Simulation summary

Formula & Space group & System & Functional & Remark & Result \\
\hline
Cd3Hg4STe6 & P1 & Zn substituting for Hg (site 2 of 4), 1 in 8 & PBEsol & - & substitution energy -0.50 eV \\
SnGeO₄ & #47 & - & SCAN & - & calculated smallest direct gap 1.512 eV \\
TaVO₅ & #62 & Sn_V, 1 in 4 & PBEsol & doubtful & net spin moment of the cell 0.250 μB; largest spin moment on one atom 0.041 μB \\
AgSnBi & #166 & (112̄0) surface plane, 4.5 Å film & PBEsol & - & surface energy 0.51 J/m² \\
Zr₃Pt₃ZnAl₂ & #38 & (010) surface plane, 18.3 Å film & HSE06 & - & calculated band gap 0.00 eV \\
Ge6SSe3Te2 & P3m1 & P substituting for Te (site 2 of 2), 1 in 6 & PBEsol & doubtful: it relaxed to a cell whose proportions differ from the given one's by over 8% & substitution energy 0.41 eV \\
W₂MoGe₃Si₃ & #107 & (110) surface plane, 6.9 Å film & PET-OMAD-S (machine-learned potential) & - & surface energy 1.94 J/m² \\
BaIr₄Si₄ & #87 & (001) surface plane, 6.1 Å film & r²SCAN & - & surface energy 1.63 J/m² \\
RbZnI₃ & #12 & (001) surface plane, 11.7 Å film & r²SCAN & - & surface energy 0.06 J/m² \\
Sc4As3Te & P63/mmc & Pb substituting for As (site 1 of 2), 1 in 18 & r²SCAN & - & substitution energy 2.73 eV \\
TiSiNbGe₃ & #5 & (100) surface plane, 8.6 Å film & r2SCAN+SOC & doubtful: it includes the strain energy of another functional's geometry & surface energy 1.57 J/m² \\
UOSe & P4/nmm & (100) surface, 7.6 Å film & PBEsol & - & surface energy 1.04 J/m² \\